Computed values

Within SevenNet-0 (machine-learned potential), a nickel-on-antimony substitution (3-fold site) in Sb2AsS2 [C2/m] (1 in 12) (remark: doubtful: it includes the strain energy of another functional's geometry) is found to have a substitutional energy of 0.7 eV.
An iron-on-chromium substitution (site 2 of 2) in Cr3C2 (chrome carbide) [Cmcm] (1 in 18) was studied in HSE, where its substitutional energy equals 1.2 eV.
A boron-on-carbon substitution (5-fold site) in Mg2C3 (magnesium sesquicarbide) [C2/m] (1 in 36) was studied in HSE, where its substitutional energy equals 1.6 eV.
Bi substituting for Se in W2SSeTe2 [P3m1] (1 in 4) was studied in r2SCAN+rVV10, where its substitutional energy equals 2.4 eV.
Within SOGGA11, Ag substituting for Cu in stannite Cu2ZnSiTe4 [I-42m] (1 in 8) (remark: doubtful: it includes the strain energy of another functional's geometry) is found to have a substitutional energy of 0.3 eV.
W substituting for Ta in TaSi2 [P3112] (1 in 9) was studied in r²SCAN, where its substitutional energy equals 0.7 eV.
Se substituting for Te in rock-salt GaTe [Fm-3m] (1 in 16) was studied in GGA-PBEsol, where its substitutional energy equals -0.2 eV.
Within r²SCAN, a gold-on-platinum substitution (8-fold site) in LaPt4Ga6 [P-6m2] (1 in 12) is found to have a substitutional energy of 1.0 eV.
An indium-on-zinc substitution in defect chalcopyrite zinc gallium selenide (1 in 5) was studied in r2SCAN+D4+SOC (remark: doubtful: it includes the strain energy of another functional's geometry), where its substitutional energy equals 1.6 eV.
Within LDA, Ga substituting for Zn in Ca2ZnN2 [I4/mmm] (1 in 5) (remark: doubtful: it includes the strain energy of another functional's geometry) is found to have a substitutional energy of 0.2 eV.
A palladium-on-copper substitution (site 4 of 4) in Ag3Cu2 [P4mm] (1 in 16) was studied in LDA (remark: doubtful: it includes the strain energy of another functional's geometry), where its substitutional energy equals -0.4 eV.
Within LDA, As substituting for Sn (site 2 of 8) in Sn8Ge3Si5 [Pm] (1 in 16) (remark: doubtful: it includes the strain energy of another functional's geometry) is found to have a substitutional energy of 0.1 eV.
A sodium-on-zirconium substitution in Zr2Fe2In [P4/mbm] (1 in 12) was studied in PET-OMat-S (machine-learned potential), where its substitutional energy equals 2.7 eV.
Within HSE, a germanium-on-bismuth substitution (site 1 of 2) in Ba2Bi2O7 [Imma] (1 in 8) is found to have a substitutional energy of 0.4 eV.
A bismuth-on-antimony substitution (next to 1 Al and 3 In) in InAlPSb [P3m1] (1 in 18) was studied in SevenNet-l3i5 (machine-learned potential), where its substitutional energy equals 0.5 eV.
Within GGA-PBEsol, a zinc-on-aluminum substitution (next to 6 Al, 4 Co and 4 Cu) in RuCoCu2Al4 [P4mm] (1 in 16) is found to have a substitutional energy of 0.8 eV.
Sc substituting for Ca in Ca2In8Sn [Cmmm] (1 in 6) was studied in r²SCAN, where its substitutional energy equals 0.2 eV.
A tin-on-aluminum substitution in Zr5AlSb3 [P6_3/mcm] (1 in 4) was studied in HSE, where its substitutional energy equals 0.3 eV.
A selenium-on-arsenic substitution in K4BeAs2 [R-3m] (1 in 8) was studied in r²SCAN, where its substitutional energy equals -0.5 eV.
A silver-on-indium substitution (6-fold site) in Sr2In [P31m] (1 in 9) was studied in HSE, where its substitutional energy equals 0.8 eV.
A germanium-on-indium substitution in Ti3Ir4In [P4/mmm] (1 in 4) was studied in MS-PBEl (remark: doubtful: it includes the strain energy of another functional's geometry), where its substitutional energy equals -0.4 eV.
An aluminum-on-scandium substitution in rhombohedral ScCuO2 (1 in 7) was studied in r²SCAN, where its substitutional energy equals 1.8 eV.
An aluminum-on-germanium substitution (site 2 of 3) in Y2Pt3NiGe4 [C222] (1 in 12) was studied in TM (remark: doubtful: it includes the strain energy of another functional's geometry), where its substitutional energy equals -0.7 eV.
Within MACE-MPA-0 (machine-learned potential), a platinum-on-iron substitution (next to 1 Al and 13 Fe) in Fe8Al [I4/mmm] (1 in 24) is found to have a substitutional energy of -0.1 eV.
S substituting for P (site 3 of 7) in In4GaAl2P7 [Imm2] (1 in 14) was studied in HSE (remark: doubtful: it includes the strain energy of another functional's geometry), where its substitutional energy equals 0.6 eV.
Within r²SCAN, As substituting for Se (site 1 of 2) in AuBiOSe [P21] (1 in 8) (remark: doubtful: it includes the strain energy of another functional's geometry) is found to have a substitutional energy of 1.3 eV.
Within MACE-MPA-0 (machine-learned potential), a bismuth-on-hafnium substitution in HfSnS4 [Imma] (1 in 4) is found to have a substitutional energy of 4.5 eV.
Within HSE, an iodine-on-selenium substitution in LiAgGa2Se4 [I-4] (1 in 20) (remark: doubtful: it includes the strain energy of another functional's geometry) is found to have a substitutional energy of 2.0 eV.
Within r²SCAN, Al substituting for Mg (site 1 of 3) in Mg3CdZn2S6 [Cm] (1 in 9) is found to have a substitutional energy of 2.5 eV.
Within GGA-PBEsol, Co substituting for Pt in PtIn6 [P4/mmm] (1 in 4) is found to have a substitutional energy of 1.4 eV.
A bismuth-on-aluminum substitution in beta1-Cu3Al [Fm-3m] (1 in 8) was studied in HSE (remark: doubtful), where its substitutional energy equals 1.9 eV.
A sodium-on-rubidium substitution in Cs3RbK2Bi2 [P3m1] (1 in 4) was studied in HSE (remark: doubtful: it includes the strain energy of another functional's geometry), where its substitutional energy equals 0.3 eV.